Calculated properties

CH₂CH₂OH on the (110) surface of molybdenum precovered with 10.7 CO species per nm², lateral cell area: 1.12 nm²; rev-vdW-DF2; total net Bader charge summed over the adsorbate atoms: -0.29 e; adsorption-induced work function shift Δφ: -0.48 eV; highest harmonic wavenumber of the adsorbate: 3470 1/cm
monoclinic O₂Zr, Al–Al complex (Al(Zr)–Al(Zr)), charge -1, spin 1/2, about C1 symmetry, nucleus: Zr with 7 O at 2.09 to 2.25 Å, 3.42 Å from the atom with the most spin; PBEsol on HSE06 geometries (remark: this charge is never the stable one); ∫(ρ↑ − ρ↓) dV over the atom's Voronoi cell: -0.002 electrons
the aqueous equilibrium [Mg(H3SiO4)(H2O)5]⁺ ⇌ [Mg(H3SiO4)(OH)(H2O)4] + H⁺, ligand, in any protonation state: silicate; r2SCAN-D4/SMD//B3LYP-D4 with no outer waters and a literature proton hydration energy (remark: the same calculation in ωB97M-V/SMD missed its lab check; the method's mean absolute error on like measurements is 4.0 log units); acidity constant pK_a at 25 °C: 12.2
non-crystalline In-Zn oxide of metal composition In:Zn = 1:5, O atom (bonded to 1 In and 3 Zn; 3.96 Å from the defect) at interstitial H (charge +1; as a hydroxyl; nearest metals Zn at 2.3 Å, Zn at 2.4 Å, In at 2.5 Å, In at 2.7 Å and Zn at 2.9 Å); r²SCAN (remark: not checked against measurements; a learned potential made the glass; without the cell's charged background, about 0.2 eV higher per unit of positive charge; with the core hole its sign may differ); O 1s binding energy shift in the initial-state approximation, relative to the O mean in the pristine film: 0.17 eV; O 1s binding energy shift in the initial-state approximation, relative to the same atom without the defect: 0.15 eV
GaN, Mg–F complex (Mg(Ga)–Fᵢ), charge 0, Cs symmetry, local vibrational mode: the 4th highest of 6, shared by the defect's F and Mg, in a phonon gap; r²SCAN; fractional contribution of the defect's magnesium atom to the kinetic energy of the mode: 0.41; squared amplitude of the normalised mass-weighted eigenvector on one N atom at a distance of 1.50 Å from the defect F: 0.30; fractional contribution of the defect's fluorine atom to the kinetic energy of the mode: 0.13; squared amplitude of the normalised mass-weighted eigenvector on one N atom at a distance of 2.02 Å from the defect Mg: 0.04; polar angle θ of the displacement relative to c (defect Mg): 8 deg
MgSe₄Zn₃ [P4̄3m, No. 215], Rh incorporated on the Mg sublattice (Rh(Mg)), chemically ordered alloy; r²SCAN; d_NN(Rh–Se) at q = -1: 2.50 Å; Δr(Rh) from the lattice site, q = -1: 0.27 Å
gaseous RuCp(dmpd), name: (cyclopentadienyl)(2,4-dimethylpentadienyl)ruthenium; binary-encounter-Bethe (BEB) theory on G0W0 levels//ωB97X-D3(BJ) (remark: not checked against measurements); peak value of the total electron ionisation cross-section Q_ion: 39.4 Å²; electron energy at the ionization cross section maximum: 70 eV
Ni₃Si [Pm3̄m, No. 221], vanadium diffusing by the vacancy mechanism, Ni-site substitutional–vacancy pair, vacancy also on the Ni site; r²SCAN (remark: not checked against measurements); impurity–vacancy binding energy (positive if attractive): 0.06 eV